Q: What does scalar-relativistic MP2 give for an isolated pair of neutral Be and Na atoms (lowest electronic state found, head-on collision, by centre-of-mass energy) (remark: not checked against measurements)?
A: The distance of closest approach at 1000 eV is 0.2092 Å and the distance of closest approach at 3000 eV is 0.1113 Å.

Task: estimate the scalar-relativistic PBE0 result for an isolated neutral Mg–Mn atom pair (lowest-lying state found, central collision (b = 0), energy in the centre-of-mass frame) (remark: not checked against measurements).
Answer: distance of closest approach at 1 eV 2.334 Å, distance of closest approach at 3 eV 1.898 Å, distance of closest approach at 10 eV 1.478 Å, distance of closest approach at 30 eV 1.170 Å, distance of closest approach at 100 eV 0.891 Å and distance of closest approach at 300 eV 0.637 Å

Q: What does scalar-relativistic CCSD(T) give for an isolated neutral S–Ni atom pair (lowest-lying state found, central collision (b = 0), energy in the centre-of-mass frame) (remark: not checked against measurements)?
A: The distance of closest approach at 3000 eV is 0.3186 Å.

Q: What does scalar-relativistic ωB97M-V give for an isolated neutral C–W atom pair (lowest-lying state found, central collision (b = 0), energy in the centre-of-mass frame) (remark: not checked against measurements)?
A: The distance of closest approach at 300 eV is 0.639 Å, the distance of closest approach at 1000 eV is 0.4388 Å and the distance of closest approach at 3000 eV is 0.2916 Å.

Q: What does scalar-relativistic ωB97M-V give for an isolated pair of neutral Li and Cr atoms (lowest electronic state found, head-on collision, by centre-of-mass energy) (remark: not checked against measurements)?
A: The distance of closest approach at 1 eV is 1.676 Å, the distance of closest approach at 3 eV is 1.459 Å, the distance of closest approach at 10 eV is 1.136 Å, the distance of closest approach at 30 eV is 0.871 Å, the distance of closest approach at 100 eV is 0.620 Å and the distance of closest approach at 300 eV is 0.4178 Å.

Q: What does scalar-relativistic Hartree-Fock give for an isolated neutral Rb–Re atom pair (lowest-lying state found, central collision (b = 0), energy in the centre-of-mass frame) (remark: not checked against measurements)?
A: The distance of closest approach at 300 eV is 0.946 Å, the distance of closest approach at 1000 eV is 0.695 Å and the distance of closest approach at 3000 eV is 0.512 Å.

Task: estimate the scalar-relativistic PBE0 result for an isolated neutral Mg–Fe atom pair (lowest-lying state found, central collision (b = 0), energy in the centre-of-mass frame) (remark: not checked against measurements).
Answer: distance of closest approach at 1 eV 1.980 Å, distance of closest approach at 3 eV 1.744 Å, distance of closest approach at 10 eV 1.425 Å, distance of closest approach at 30 eV 1.142 Å, distance of closest approach at 100 eV 0.878 Å and distance of closest approach at 300 eV 0.638 Å

Q: What does scalar-relativistic PBE0 give for an isolated neutral Si–Ga atom pair (lowest-lying state found, central collision (b = 0), energy in the centre-of-mass frame) (remark: not checked against measurements)?
A: The distance of closest approach at 1000 eV is 0.4725 Å and the distance of closest approach at 3000 eV is 0.315 Å.

Q: What does scalar-relativistic r²SCAN give for an isolated pair of neutral Cl and Ni atoms (lowest electronic state found, head-on collision, by centre-of-mass energy) (remark: not checked against measurements)?
A: The distance of closest approach at 1 eV is 1.518 Å, the distance of closest approach at 3 eV is 1.457 Å, the distance of closest approach at 10 eV is 1.321 Å, the distance of closest approach at 30 eV is 1.129 Å, the distance of closest approach at 100 eV is 0.883 Å and the distance of closest approach at 300 eV is 0.687 Å.

Q: What does scalar-relativistic MP2 give for an isolated neutral Y–Sb atom pair (lowest-lying state found, central collision (b = 0), energy in the centre-of-mass frame) (remark: not checked against measurements)?
A: The distance of closest approach at 1 eV is 2.106 Å, the distance of closest approach at 3 eV is 2.021 Å, the distance of closest approach at 10 eV is 1.809 Å, the distance of closest approach at 100 eV is 1.229 Å, the distance of closest approach at 300 eV is 0.950 Å and the distance of closest approach at 1000 eV is 0.700 Å.

Q: What does scalar-relativistic LDA give for an isolated pair of neutral Al and Ag atoms (lowest electronic state found, head-on collision, by centre-of-mass energy) (remark: not checked against measurements)?
A: The distance of closest approach at 1 eV is 1.742 Å, the distance of closest approach at 3 eV is 1.651 Å, the distance of closest approach at 10 eV is 1.469 Å, the distance of closest approach at 30 eV is 1.250 Å, the distance of closest approach at 100 eV is 0.997 Å and the distance of closest approach at 300 eV is 0.762 Å.

Task: estimate the scalar-relativistic CCSD(T) result for an isolated pair of neutral Sc and Mo atoms (lowest electronic state found, head-on collision, by centre-of-mass energy) (remark: not checked against measurements; less sure, as one determinant describes the pair poorly).
Answer: distance of closest approach at 1 eV 1.726 Å and distance of closest approach at 3 eV 1.630 Å